## (101)-oriented alpha-cristobalite SiO2 with 4.9 Q3 Si-OH surface sites per nm², band of the symmetric N-C stretch of CH3 bonded to N (3 modes per cell) at the reacting site after the step Hf-O-H* + Zr(NMe2)4 → Hf-O-Zr(NMe2)3* + HNMe2 (earlier: HfCl4 binds at O-H and loses Cl as HCl, then H2O replaces the grafted group's Cl with OH, releasing HCl (three times)), cell area 1.6 nm²
r²SCAN+rVV10 results
remark: not checked against measurements; the product may have lower forms
out-of-plane IR intensity per cell: 120 km/mol